Computed values

## AgLaLi2P2 (No. 164), ε_[0001] = +3%, uniaxial
HSE06 results
average lateral strain: -0.574 %

## S2Se4SnZr2 (No. 156), ε_[11-20] = +1.2%, uniaxial
r2SCAN+D3(BJ) results
average lateral strain: -0.254 %

## CdI2-type hafnium disulfide, ε_[1-100] = +2%, uniaxial
r2SCAN+D3(BJ) results
average lateral strain: -0.347 %

## ordered Zn0.5Cd0.5O (No. 123), ε_[001] = +1.2%, uniaxial
r2SCAN results
average lateral strain: -0.412 %

## Sr2Ga2Al2TeS7 (Cm), +2.4% uniaxial strain along [100]
r2SCAN results
average lateral strain: -0.473 %

## 2H β-gallium selenide, ε_[1-100] = -1.5%, uniaxial
r2SCAN+D3(BJ) results
average lateral strain: 0.332 %

## CoRuTa (No. 194), ε_[0001] = +3%, uniaxial
r2SCAN results
average lateral strain: -0.703 %

## alpha-Ti (P63/mmc), -2.4% uniaxial strain along [1-100]
PBEsol results
average lateral strain: 0.766 %